Simulation summary

Task: estimate the r²SCAN result for the (110) surface of Mn7Ni5Al4 (space group P-43m).
Answer: surface energy 1.73 J/m²

Q: What does r²SCAN give for the (100) surface of Rb2CdSn2S4 (space group Iba2)?
A: The surface energy is 0.16 J/m².

Task: estimate the r²SCAN result for a VW(210) slab (space group Fd-3m).
Answer: surface energy 3.45 J/m²

Task: estimate the r²SCAN result for the (10-10) surface of HfTaPd6 (space group P63/mmc).
Answer: surface energy 1.91 J/m²

Q: What does r²SCAN give for a Ta2CN(101) slab (space group I41/amd)?
A: The surface energy is 1.88 J/m².

Task: estimate the r²SCAN result for a CaRh3Si2(130) slab (space group Imma).
Answer: surface energy 1.83 J/m²

Task: estimate the r²SCAN+U+rVV10 result for a Cs2La2Ti3O10(100) slab (space group C2/c).
Answer: surface energy 0.20 J/m²

Q: What does r²SCAN give for an Y2RuIr3(0001) slab (space group R-3m)?
A: The surface energy is 2.12 J/m².

Task: estimate the r²SCAN result for a Ba6Sc2Al3IrO15(10-10) slab (space group P-6m2) (another cut) (remark: may be polar).
Answer: surface energy 1.67 J/m²

Task: estimate the r²SCAN+rVV10 result for an Al8As6S3(130) slab (space group Cmc21).
Answer: surface energy 0.76 J/m²

Task: estimate the r²SCAN result for a Be2Zn3Al5As5Te5(011) slab (space group P2221).
Answer: surface energy 0.59 J/m²

Q: What does r²SCAN+rVV10 give for a Ba3SrTe2Se2(01-18) slab (space group R-3m)?
A: The surface energy is 0.42 J/m².

Q: What does r²SCAN+U give for the (10-1) surface of La2TiVO6 (space group P21/c)?
A: The surface energy is 1.38 J/m².

Task: estimate the r²SCAN result for a CaNiO3(100) slab (space group Pnma) (no spin).
Answer: surface energy 1.17 J/m²

Q: What does r²SCAN give for a La3BiO3(10-2) slab (space group C2/m)?
A: The surface energy is 0.73 J/m².

Task: estimate the r²SCAN result for a Be2SnSiAs4(100) slab (space group Pc).
Answer: surface energy 0.77 J/m²

Q: What does r²SCAN+D4 give for a Sb4Te(100) slab (space group C2/m)?
A: The surface energy is 0.14 J/m².

Q: What does r²SCAN give for a CaMgSnSiP4(210) slab (space group Pc)?
A: The surface energy is 0.74 J/m².

Q: What does r²SCAN give for the (13-1) surface of Nb6O (space group C2/m)?
A: The surface energy is 2.44 J/m².

Task: estimate the r²SCAN result for a Nb4Mn3Fe(211) slab (space group Im-3m).
Answer: surface energy 2.75 J/m²

Task: estimate the r²SCAN result for a β-dicalcium silicate(001) slab (space group P21/c).
Answer: surface energy 0.98 J/m²

Q: What does r²SCAN give for a LaYI2Cl4(0001) slab (space group R32)?
A: The surface energy is 0.01 J/m².

Q: What does r²SCAN+rVV10 give for a Ba3GaN3(20-21) slab (space group P63/m)?
A: The surface energy is 0.67 J/m².

Q: What does LDA give for a PrNiGe3(101) slab (space group I4mm) (no spin)?
A: The surface energy is 1.21 J/m².